Within r²SCAN, tetragonal BaMnRhAs<sub>2</sub> in I-4m2 is found to have a minimum Mn–As interatomic distance of 2.48 Å, a minimum Rh–As interatomic distance of 2.48 Å and a minimum Ba–As interatomic distance of 3.44 Å.